otherwise hydrogen-covered silicon (110) face, band of the antisymmetric Ge-H stretch of GeH3 bonded to Ge (2 modes per cell) at the reacting site after the step GeH4(g) → GeH3* + H* (at two bonded surface atoms (bare Ge and bare Ge)), 1.3 nm² cell; rev-vdW-DF2 (remark: the product may have lower forms); harmonic wavenumber (intensity-weighted mean) 2073 cm-1
saturated GaN(10-10) with one Ga–NH2 bond per topmost Ga and one N–H bond per topmost N, band of the symmetric N-H stretch of weakly hydrogen-bonded NH2 bonded to Ga (2 modes per cell) at the reacting site before the step N-H* + SiMe3(NMe2) → N-SiMe3* + HNMe2, 1.0 nm² cell; r2SCAN+rVV10 (remark: rough for a hydrogen-bonded group); anharmonic wavenumber (Morse estimate) 3226 cm-1
ordered Hf0.5Zr0.5O2 (Pc), Y_Zr-H_i associate, polar orthorhombic phase, Hf and Zr in alternate (001) planes, charge +1, spin 1/2, about C1 symmetry; DD-PBE0 on HSE06 geometries (remark: a lower, rearranged state exists); net spin on all the H atoms 0.00 electrons; net spin on all the Hf atoms -0.03 electrons; net spin on all the O atoms 1.04 electrons; net spin on all the Y atoms 0.00 electrons; net spin on all the Zr atoms -0.01 electrons
O2* on Ir(111) with C5H5 preadsorbed at 1.9 nm⁻², 1.61 nm² cell; RPBE//rev-vdW-DF2 (remark: the same calculation in rev-vdW-DF2 missed its lab check on clean surfaces; an adsorbed state may be short-lived; the layer has a lower arrangement that the search missed; the clean surface's cell may differ in width); change in adsorption energy from the clean surface (positive if weaker) -0.05 eV
Ge(100)-(2×1) with coadsorbed OH and H (one pair per dimer, all OH along one edge of the dimer row), band of the bend of OH bonded to Ge (mixed with the antisymmetric N-C stretch of CH3 bonded to N; rock of CH3 bonded to N; one mode per cell) at the reacting site after the step O-H* + Hf(NMe2)4 → O-Hf(NMe2)3* + HNMe2, 1.3 nm² cell; PBEsol (remark: not checked against measurements; another conformer than in r2SCAN+rVV10; the product may have lower forms; rough, from few k-points); infrared intensity (per cell, summed over both in-plane directions) 50 km/mol
trigonal Ta2N (P-3m1), random distribution of Ru on the Ta sublattice, 3.0 per 100 lattice sites, or 5% of the Ta sites, atoms at rest, averaged over directions; r2SCAN + Kubo-Greenwood on PBEsol geometries; residual resistivity 56.3 μΩ cm; residual resistivity per defect concentration 19 μΩ cm per % of sites
a-In-Ga-O (cation ratio In:Ga = 1:5), O atom (bonded to 3 Ga at 1.85 to 2.05 Å), defect-free, quenched sample 3; r2SCAN (remark: such values missed their lab check; a learned potential made the glass); quadrupole coupling C_Q of ¹⁷O 4.46 MHz; field-gradient asymmetry η 0.21
amorphous In-Ga-Zn-O (In:Ga:Zn = 1:3:2), O atom (bonded to 2 In and 1 Ga; 2.88 Å from the defect) at an O vacancy holding one H (charge -1; as H on metal; the missing O was bonded to 2 In, 1 Ga and 1 Zn; nearest metals Ga at 2.1 Å, In at 2.2 Å, Zn at 2.2 Å, In at 2.4 Å and Zn at 3.2 Å); HSE06 on r2SCAN geometries (remark: such values missed their lab check; a learned potential made the glass; it may ionize in a larger cell; metals trap two of the electrons, and in HSE06 such forms are almost never as stable as charge +1); quadrupole coupling C_Q of ¹⁷O 5.56 MHz